compound; space group; case; measured; functional; remark; result
TaNO; I4₁md; under biaxial strain of +0.75% in the (001) plane; -; DFT (PBEsol); -; "lowest optical phonon at the zone centre (negative if imaginary) 89.74 cm⁻¹; mean electronic relative permittivity 7.542; long-wavelength refractive index (mean over directions) 2.746"
CH₂N₄; P1; -; -; HSE12; -; computed smallest direct gap 7.258 eV
Li₅Cu₃; P4/mmm; cell parameters taken from Au₅Cu₃; -; DFT (r2SCAN); -; density of states within about 0.2 eV of the Fermi level 0.318 states/eV per atom
VTa₂Nb₂; C2/m; -; -; hybrid DFT (HSE06); -; volume 17 Å³/atom
Sc2ZrAlC; P4/mmm; -; -; DFT (r2SCAN); -; "density of states within about 0.2 eV of the Fermi level 0.379 states/eV per atom; Drude plasma energy (mean over directions) 3.215 eV; Drude plasma energy (in the basal plane) 2.988 eV; Drude plasma energy (along c) 3.627 eV; resistivity times mean free path, ρλ (mean over directions) 20.73 10⁻¹⁶ Ω m²; resistivity times mean free path, ρλ (in the basal plane) 23.95 10⁻¹⁶ Ω m²"
CoRhF₆; R3̄; -; -; DFT (PBEsol); -; "lattice constant a 4.963 Å; lattice constant c 13.43 Å; density 4.796 g/cm³; mean distance to the nearest neighbour 1.938 Å"
NbTiAl₁₀; P312; -; -; DFT (PBEsol); -; "resistivity from phonons at 300 K (in the basal plane) 65.18 μΩ cm; resistivity from phonons at 300 K (along c) 64.25 μΩ cm; electron-phonon coupling constant λ 0.667; electrons' mean free path at 300 K 2.761 nm"
LaO₂; Amm2; -; -; DFT (PBEsol); -; computed band gap 2.2 eV
Nb4N5; I4/m; +1.6% biaxial strain in the (001) plane; -; DFT (PBEsol); without LO-TO splitting; top optical phonon 633 cm-1
CaCd₂Ga₂N₄; Cm; cell parameters taken from CaMg₂Ga₂N₄; -; hybrid DFT (HSE06); -; computed smallest direct gap 1.705 eV
CaPbHf₂O₆; Imm2; +3% equibiaxial strain in (100), other strain components zero; -; DFT (PBEsol); -; mean in-plane stress, positive in tension 10.46 GPa
HfTaCoNi; Amm2; -; -; SevenNet-0 (machine-learned potential); without LO-TO splitting; top optical phonon 249 cm-1
CdCu₂SnTe₃Se; Cm; -; -; SevenNet-0 (machine-learned potential); -; "shear modulus (Hill average) 11.07 GPa; Young's modulus (Hill average) 30.69 GPa; Poisson's ratio (Hill average) 0.386; longitudinal speed of sound in a polycrystal 3.220 km/s; transverse speed of sound in a polycrystal 1.389 km/s; elastic Debye temperature 151.0 K"
TiCo2Si; Fm-3m; -; saturation moment per atom 0.49 μB (L2_1); hybrid DFT (HSE06); -; net moment 0.5 μB/atom
Mg₂AsN₃; Cmc2₁; -; -; vdW-DF3-opt1; -; computed smallest direct gap 2.663 eV
Ti₃InAl₂; P4/mmm; -; -; DFT (r2SCAN); -; energy of formation -0.4 eV/atom
WReS3Te; P3m1; +2.25% shear strain between [0001] and [1-100]; -; rVV10; -; "density of states within about 0.2 eV of the Fermi level 0.396 states/eV per atom; energy relative to the unstrained cell 0.359 meV/atom; shear stress 0.243 GPa"
TaCu2Al; P4/mmm; -; -; hybrid DFT (HSE06); -; "elastic constant C44 122.2 GPa; Poisson's ratio (Hill average) 0.288; longitudinal speed of sound in a polycrystal 5.071 km/s; transverse speed of sound in a polycrystal 2.767 km/s; elastic Debye temperature 381.4 K"
AgAuS2; C2/m; -; -; DFT (LDA); -; energy of formation -0.1 eV/atom
VInSbF₆; P3; +2% equibiaxial strain in (0001), other strain components zero; -; rVV10; -; net moment 0.3 μB/atom
Ti₃WRu₄; P4/mmm; -; -; DFT (r2SCAN); -; density of states within about 0.2 eV of the Fermi level 0.523 states/eV per atom
chalcostibite CuSbS₂; -; -; -; hybrid DFT (HSE06); -; lowest optical phonon at the zone centre (negative if imaginary) 33.89 cm⁻¹
AuGaSe₂; P4₂/m; -; -; DFT (LDA); -; energy of formation -0.3 eV/atom
MnFeZn₂; Fm3̄m; -; -; PET-OMat-S (machine-learned potential); -; volume 13 Å³/atom
Ba₃Sr₄O₇; Immm; -3.6% strain along the [001] axis, no transverse cell relaxation; -; DFT (r2SCAN); -; "mean distance to the nearest neighbour 2.574 Å; shortest distance from Sr to its first shell of neighbours 2.487 Å; longest distance from Sr to its first shell of neighbours 2.677 Å"
Fe2In3; P-3m1; -; -; WC; -; net moment 0.9 μB/atom
LiHSe; Cc; +1.6% [001] uniaxial strain; -; hybrid DFT (HSE06); without LO-TO splitting; top optical phonon 2387 cm-1
CaMg₅As₄; P3̄m1; -4.5% equibiaxial strain in (101̄0), other strain components zero; -; r²SCAN+rVV10; -; "energy relative to the unstrained cell 41.82 meV/atom; mean in-plane stress, positive in tension -7.480 GPa"
KLiZrF₆; P312; -; -; PET-MAD-S 1.6 (machine-learned potential); -; lowest optical phonon at the zone centre (negative if imaginary) 95.14 cm⁻¹
SnMo2S5Se; Cm; -3% biaxial strain in the (001) plane, other dimensions held; -; r²SCAN+rVV10; doubtful; energy relative to the unstrained cell 15.25 meV/atom
LiAuAs₂; C2/m; -; -; r²SCAN+rVV10; -; computed smallest direct gap 1.193 eV
V4Ru6ZnIn; I4/mmm; -; -; hybrid DFT (HSE06); -; energy of formation -0.5 eV/atom